{"formula": "amorphous InGaZnO4 with a low mass density of 5.53 g cm⁻³", "case": "Ga atom (bonded to 4 O; 3.83 Å from the defect) at an O vacancy (charge 0; the missing O was bonded to 1 Ga and 2 Zn; nearest metals Zn at 1.7 Å, Ga at 1.9 Å, Zn at 2.5 Å, Zn at 3.3 Å and Ga at 3.8 Å)", "xc": "HSE06 on r2SCAN geometries", "remark": "such values missed their lab check; a learned potential made the glass; it may ionize in a larger cell", "quadrupole coupling C_Q of ⁷¹Ga [MHz]": -9.8}